[r2SCAN+U] FeTaO4 in P2/c: shear modulus μ = 89 GPa, Young's modulus = 235 GPa
[r2SCAN meta-GGA] Mg3NiTi4O12 in R-3: shear modulus μ = 94 GPa, Young's modulus = 242 GPa
[r2SCAN meta-GGA] Ta7PtB8 in No. 47: shear modulus μ = 206 GPa, Young's modulus = 502 GPa
[r2SCAN meta-GGA] Hf4Co2N in No. 227: shear modulus μ = 97 GPa, Young's modulus = 245 GPa
[r2SCAN meta-GGA] CoGa3 in No. 65: shear modulus μ = 67 GPa, Young's modulus = 168 GPa
[r2SCAN+rVV10] AgAuSc2O4 in No. 57: shear modulus μ = 43 GPa, Young's modulus = 116 GPa
[r2SCAN+rVV10] Cs2AgBiBr6 in Fm-3m: shear modulus μ = 11 GPa, Young's modulus = 29 GPa; vs observed: Young's modulus 22.6 GPa
[r2SCAN meta-GGA] Li5CuO4 in No. 12: shear modulus μ = 48 GPa, Young's modulus = 122 GPa